r2SCAN+rVV10 gives Bi2Sn2Au3 [C2/m] an abs. cross section per particle volume (small sphere in water, 400–700 nm) of 12 μm²/μm³ and an abs. cross section per particle volume (small sphere in water, 700–1350 nm) of 3.3 μm²/μm³.
DFT (r2SCAN) gives ZnMg3Y [P2_1/m] an abs. cross section per particle volume (small sphere in water, 400–700 nm) of 17 μm²/μm³ and an abs. cross section per particle volume (small sphere in water, 700–1350 nm) of 4.9 μm²/μm³.
DFT (r2SCAN) predicts that Zn5Ni6Mg [Immm] has an abs. cross section per particle volume (small sphere in water, 400–700 nm) of 26 μm²/μm³ and an abs. cross section per particle volume (small sphere in water, 700–1350 nm) of 5.2 μm²/μm³.
DFT (r2SCAN) predicts that Ir3Sc2Si [P6_3/mmc] has an abs. cross section per particle volume (small sphere in water, 400–700 nm) of 12 μm²/μm³ and an abs. cross section per particle volume (small sphere in water, 700–1350 nm) of 4.5 μm²/μm³.
DFT (r2SCAN) gives Zn3AgRh2 [Cmmm] an abs. cross section per particle volume (small sphere in water, 400–700 nm) of 20 μm²/μm³ and an abs. cross section per particle volume (small sphere in water, 700–1350 nm) of 5.1 μm²/μm³.
DFT (r2SCAN) gives Ni2Mg3Ge3 [Cmcm] an abs. cross section per particle volume (small sphere in water, 400–700 nm) of 16 μm²/μm³ and an abs. cross section per particle volume (small sphere in water, 700–1350 nm) of 5.5 μm²/μm³.
DFT (r2SCAN) predicts that Pt4YSrSi4 [P4mm] has an abs. cross section per particle volume (small sphere in water, 400–700 nm) of 26 μm²/μm³ and an abs. cross section per particle volume (small sphere in water, 700–1350 nm) of 5.7 μm²/μm³.
r2SCAN+rVV10 gives PdNb2Se2S4 [C2/m] an abs. cross section per particle volume (small sphere in water, 400–700 nm) of 8.9 μm²/μm³ and an abs. cross section per particle volume (small sphere in water, 700–1350 nm) of 5.3 μm²/μm³.
DFT (r2SCAN) gives RhMgLa3 [C2/m] an abs. cross section per particle volume (small sphere in water, 400–700 nm) of 19 μm²/μm³ and an abs. cross section per particle volume (small sphere in water, 700–1350 nm) of 4.6 μm²/μm³.
DFT (r2SCAN) predicts that HfPtGa6 [R-3m] has an abs. cross section per particle volume (small sphere in water, 400–700 nm) of 9.6 μm²/μm³ and an abs. cross section per particle volume (small sphere in water, 700–1350 nm) of 5.1 μm²/μm³.
DFT (r2SCAN) gives Au3PdSr2Ge4 [P-4m2] an abs. cross section per particle volume (small sphere in water, 400–700 nm) of 27 μm²/μm³ and an abs. cross section per particle volume (small sphere in water, 700–1350 nm) of 5.3 μm²/μm³.
DFT (r2SCAN) predicts that CoCeGe3 [I4mm] has an abs. cross section per particle volume (small sphere in water, 400–700 nm) of 12 μm²/μm³ and an abs. cross section per particle volume (small sphere in water, 700–1350 nm) of 3.8 μm²/μm³.
DFT (r2SCAN) gives InRuNiSc [Pmmm] an abs. cross section per particle volume (small sphere in water, 400–700 nm) of 16 μm²/μm³ and an abs. cross section per particle volume (small sphere in water, 700–1350 nm) of 4.2 μm²/μm³.
DFT (r2SCAN) gives Y3RhPt2In2Ge [Amm2] an abs. cross section per particle volume (small sphere in water, 400–700 nm) of 13 μm²/μm³ and an abs. cross section per particle volume (small sphere in water, 700–1350 nm) of 7.3 μm²/μm³.
DFT (r2SCAN) gives Ru6VTi5 [Immm] an abs. cross section per particle volume (small sphere in water, 400–700 nm) of 6.3 μm²/μm³ and an abs. cross section per particle volume (small sphere in water, 700–1350 nm) of 2.8 μm²/μm³.
DFT (r2SCAN) predicts that AgPd2 [I4/mmm] has an abs. cross section per particle volume (small sphere in water, 400–700 nm) of 20 μm²/μm³ and an abs. cross section per particle volume (small sphere in water, 700–1350 nm) of 4.4 μm²/μm³.
DFT (r2SCAN) gives Zn4Au3PdBa2 [P-4m2] an abs. cross section per particle volume (small sphere in water, 400–700 nm) of 24 μm²/μm³ and an abs. cross section per particle volume (small sphere in water, 700–1350 nm) of 4.8 μm²/μm³.
DFT (r2SCAN) gives Ga3PtBa [I4mm] an abs. cross section per particle volume (small sphere in water, 400–700 nm) of 24 μm²/μm³ and an abs. cross section per particle volume (small sphere in water, 700–1350 nm) of 4.0 μm²/μm³.
DFT (r2SCAN) predicts that Co6YbGe6 [P6/mmm] has an abs. cross section per particle volume (small sphere in water, 400–700 nm) of 12 μm²/μm³ and an abs. cross section per particle volume (small sphere in water, 700–1350 nm) of 4.6 μm²/μm³.
DFT (r2SCAN) gives Ir7Zr [Fm-3m] an abs. cross section per particle volume (small sphere in water, 400–700 nm) of 10 μm²/μm³ and an abs. cross section per particle volume (small sphere in water, 700–1350 nm) of 2.7 μm²/μm³.
DFT (r2SCAN) gives Y6Au5Sn [Cmmm] an abs. cross section per particle volume (small sphere in water, 400–700 nm) of 22 μm²/μm³ and an abs. cross section per particle volume (small sphere in water, 700–1350 nm) of 8.0 μm²/μm³.
DFT (r2SCAN) predicts that WMo3 [Cmcm] has an abs. cross section per particle volume (small sphere in water, 400–700 nm) of 9.2 μm²/μm³ and an abs. cross section per particle volume (small sphere in water, 700–1350 nm) of 4.8 μm²/μm³.
DFT (r2SCAN) gives CuIrMgSc [F-43m] an abs. cross section per particle volume (small sphere in water, 400–700 nm) of 22 μm²/μm³ and an abs. cross section per particle volume (small sphere in water, 700–1350 nm) of 4.8 μm²/μm³.
DFT (r2SCAN) gives Mg3Ca3Sr [Cmmm] an abs. cross section per particle volume (small sphere in water, 400–700 nm) of 44 μm²/μm³ and an abs. cross section per particle volume (small sphere in water, 700–1350 nm) of 5.8 μm²/μm³.
DFT (r2SCAN) gives ZnMg5 [Cm] an abs. cross section per particle volume (small sphere in water, 400–700 nm) of 4.3 μm²/μm³ and an abs. cross section per particle volume (small sphere in water, 700–1350 nm) of 1.2 μm²/μm³.
DFT (r2SCAN) gives AlZn2Ir2NiHf3 [Amm2] an abs. cross section per particle volume (small sphere in water, 400–700 nm) of 13 μm²/μm³ and an abs. cross section per particle volume (small sphere in water, 700–1350 nm) of 5.6 μm²/μm³.
DFT (r2SCAN) gives Zn11PdCa [C2/m] an abs. cross section per particle volume (small sphere in water, 400–700 nm) of 14 μm²/μm³ and an abs. cross section per particle volume (small sphere in water, 700–1350 nm) of 2.7 μm²/μm³.
DFT (r2SCAN) gives SnPt4Sb3 [Pmm2] an abs. cross section per particle volume (small sphere in water, 400–700 nm) of 20 μm²/μm³ and an abs. cross section per particle volume (small sphere in water, 700–1350 nm) of 4.0 μm²/μm³.
DFT (r2SCAN) predicts that Al3Ni2Y [P6/mmm] has an abs. cross section per particle volume (small sphere in water, 400–700 nm) of 20 μm²/μm³ and an abs. cross section per particle volume (small sphere in water, 700–1350 nm) of 6.8 μm²/μm³.
DFT (r2SCAN) predicts that SrZn2Ge2 [I4/mmm] has an abs. cross section per particle volume (small sphere in water, 400–700 nm) of 19 μm²/μm³ and an abs. cross section per particle volume (small sphere in water, 700–1350 nm) of 4.4 μm²/μm³.
r2SCAN+rVV10 gives YSr2Se3 [P-3m1] an abs. cross section per particle volume (small sphere in water, 400–700 nm) of 4.7 μm²/μm³ and an abs. cross section per particle volume (small sphere in water, 700–1350 nm) of 27 μm²/μm³.
DFT (r2SCAN) predicts that YIr2Al9 [I41/amd] has an abs. cross section per particle volume (small sphere in water, 400–700 nm) of 12 μm²/μm³ and an abs. cross section per particle volume (small sphere in water, 700–1350 nm) of 4.5 μm²/μm³.